TPSS predicts that PbTiBa2O6 in Amm2, No. 38 (+3% equibiaxial strain in (001)) has an effective mass of electrons of 0.47 m_0.

PBEsol predicts that ordered Sn0.375Si0.625 in P-43m, No. 215 ([111] axis strained uniaxially by +1.2%) has a calculated E_gap of 0.4 eV.

WC gives ordered Ge0.5Si0.5P in Cm, No. 8 (+4.5% biaxial strain parallel to (010), zero out-of-plane strain) a calculated E_gap of 0.0 eV.

SevenNet-0 (machine-learned potential) predicts that ZnHgCd2Te4 in P3m1, No. 156 has a minimum optical phonon frequency ω_min at the Γ point (imaginary modes negative) of 20.53 1/cm.

LDA gives tetragonal tungstia in P4/nmm, No. 129 (-3% equibiaxial strain in (001)) (remark: doubtful) a hole conductivity effective mass (directional harmonic mean) of 1.551 m_0.

PET-OMat-S (machine-learned potential) gives Al2NTe in R-3m a ΔH_f of -0.1 eV atom⁻¹.

LDA gives GaIn2Sb3 in I-4m2, No. 119 a density ρ of 5.805 g/cm3, a mean distance to the closest neighbouring atom of 2.721 Å, a length of lattice vector a of 4.472 Å, a unit-cell parameter c of 19.01 Å and an average distance from the Sb site to its 4 nearest neighbors of 2.742 Å.

r2SCAN predicts that YIn2ScN4 in P3m1, No. 156 (+3% equibiaxial strain in (11-20)) has an atomic volume of 16 A^3/atom.

LDA gives FePd in Pm-3m, No. 221 (remark: not the ground state) a density ρ of 10.35 g/cm3, a mean distance to the closest neighbouring atom of 2.567 Å, a length of lattice vector a of 2.964 Å and an average distance from the Pd site to its 8 nearest neighbors of 2.567 Å.

PBEsol gives Pt4YLaSi4 in Cmmm, No. 65 (uniaxial [100] strain of +1%, laterally clamped) a density of states within about 0.2 eV of the Fermi energy of 0.356 states/eV per atom, an E_strain of 0.860 meV/atom and a uniaxial stress (tension positive) of 1.788 GPa.

HSE06@PBE predicts that BiI3 (bismuth(III) iodide) in C2/m, No. 12 has a calculated E_gap of 2.9 eV. In experiments on BiI3 (layered rhombohedral), the band gap is 1.67 eV (indirect).

r2SCAN gives ReVS4 in P-6m2 a density of states within about 0.2 eV of the Fermi energy of 0.869 states/eV per atom.